BP(110) with an Yb(110) overlayer, coincidence cell 3 was studied in r2SCAN+rVV10, where its minimum interfacial distance equals 2.37 Å and its dipole-induced potential shift at the interface equals -2.57 eV. CaZn2As2(10-11) with an AlInN2(100) [wurtzite (11-20)] overlayer was studied in r2SCAN+rVV10, where its separation work equals 1.49 J m⁻², its minimum interfacial distance equals 1.92 Å and its dipole-induced potential shift at the interface equals -0.0767 eV. Al2 As4 Ca3 [C2/c] was studied in DFT (r2SCAN), where its magnetization M equals 0.00 μB per atom. Within HSE06 + SOC, Al0.375Ga0.625N/GaN on GaN(0001) is found to have a CBO (GaN relative to Al0.375Ga0.625N) of -0.422 eV, a calculated E_g(Al0.375Ga0.625N) of 3.88 eV and a calculated E_g(GaN) of 3.22 eV. Within r2SCAN+rVV10, Pnnm CuSe2(010) on C2/m Hf2Te(001) is found to have a separation work of 1.32 J m⁻², a minimum interfacial distance of 2.55 Å and a work function difference (CuSe2 minus Hf2Te) of 1.84 eV. P63/mmc Cd(0001) on Fm-3m CeO2(111) was studied in r2SCAN+rVV10 (remark: this method failed a lab check: work of separation), where its separation work equals 0.761 J m⁻². Within r2SCAN+rVV10, Bi(0001)/Ta-terminated TaN(10−11) (tungsten carbide type) is found to have an ideal work of separation (W_sep) of 1.66 J m⁻², an adhesion energy W_ad (capped at twice the metal's surface energy) of 0.622 J m⁻², a Young contact angle θ_Y of 0 ° and an interface spacing of 2.72 Å. Co3 Fe2 [I4/mmm] was studied in DFT (r2SCAN), where its average volume per atom equals 11.3 Å³/atom. the interface of KTaO3 with Sr0.5Pb0.5Zr0.75Ge0.25O3, (001) orientation, at the in-plane lattice constant of SrSnO3 was studied in a dielectric-dependent hybrid + SOC (remark: this method failed a lab check: barrier for electrons), where its CBO (Sr0.5Pb0.5Zr0.75Ge0.25O3 relative to KTaO3) equals 1.35 eV. amorphous SiO2/HfO2 with a mixed-oxide dipole layer (75% Ge, 25% Y) was studied in DFT (r2SCAN) (remark: a learned potential made the glass), where its threshold voltage shift equals -0.084 V, its increase in total thickness (Δd) equals 2.66 Å and its E_form per cation w.r.t. crystalline oxide equals 0.184 eV. Within r2SCAN+rVV10, AgCu2PS4(010) with a GeSe(100) overlayer is found to have a separation work of 0.292 J m⁻², a minimum interfacial distance of 3.14 Å and a dipole-induced potential shift at the interface of 0.0300 eV. NiAl(110)/rock salt-structured MgO(001) was studied in r2SCAN+rVV10 with HSE06 band edges, where its Schottky barrier Φ_n equals 3.53 eV. the interface of NaNb0.5Sb0.5O3 with KTa0.5Nb0.5O3, (001) orientation, at the in-plane lattice constant of SrTiO3 was studied in a dielectric-dependent hybrid + SOC (remark: this method failed a lab check: barrier for electrons), where its CBO (KTa0.5Nb0.5O3 relative to NaNb0.5Sb0.5O3) equals -0.941 eV. Within DFT (r2SCAN), Mo1 P1 Zr1 [P-62m] is found to have a bulk modulus B_0 of 206 GPa. Al2 N1 Y6 [Fm-3m] was studied in DFT (r2SCAN), where its theoretical density equals 4.50 g/cc, its formation energy ΔE_cp relative to the most competing phases equals 76 meV/atom, its cohesion energy equals 4.70 eV per atom and its density of states at the Fermi energy equals 0.84 per eV per atom. monolayer arsenene in contact with VS2 was studied in r2SCAN+rVV10, where its work of separation without relaxation equals 0.290 J m⁻², its interface distance d equals 3.27 Å, its work function Φ of the contact equals 5.68 eV and its vacuum level with the sheet relative to that without it equals -0.528 eV. the Cs2PbCl6(111)/CeO2(111) interface was studied in r2SCAN+rVV10 with HSE06 band edges, where its VBO (Cs2PbCl6 relative to CeO2) equals -1.30 eV and its CBO (Cs2PbCl6 relative to CeO2) equals -2.36 eV. Within r2SCAN+rVV10, BaO(100) with a CoSi2(111) overlayer is found to have a minimum interfacial distance of 1.64 Å and a dipole-induced potential shift at the interface of 2.76 eV. Fm-3m ZrB12(110) on Pnnm RuSb2(110) was studied in r2SCAN+rVV10 (remark: this method failed a lab check: work of separation), where its separation work equals 1.72 J m⁻². CdS(10-10) contacted by MoSi2 was studied in DFT (r2SCAN), where its specific interface energy γ_i equals 1.62 J m⁻². F-43m YNiSb(110) on R3c ZnSnO3(11-20) was studied in r2SCAN+rVV10 with HSE06 band edges, where its VBO (YNiSb relative to ZnSnO3) equals 3.57 eV and its CBO (YNiSb relative to ZnSnO3) equals 0.828 eV. Ag2BaSnS4(001) with a W5Si3(110) overlayer was studied in r2SCAN+rVV10, where its minimum interfacial distance equals 2.32 Å and its dipole-induced potential shift at the interface equals -0.144 eV. BeTe(110) with a ZnAl2S4(110) overlayer was studied in r2SCAN+rVV10, where its separation work equals 0.479 J m⁻², its minimum interfacial distance equals 2.13 Å and its dipole-induced potential shift at the interface equals -0.724 eV. Within r2SCAN+rVV10, Mo(110)/N-terminated TaN(11−21) (ε-TaN type) is found to have an ideal work of separation (W_sep) of 3.82 J m⁻², an adhesion energy W_ad (capped at twice the metal's surface energy) of 3.82 J m⁻², a Young contact angle θ_Y of 82.3 ° and an interface spacing of 1.07 Å.